Calculated properties

## Zn2SnO4 (P4122, no. 91), Mg-on-Zn substitution, at the 4a Wyckoff position with 6 O nearest neighbours, average distance 2.13 Å
r²SCAN results
Bader charge of the Mg atom (defect charge 0): 1.75 e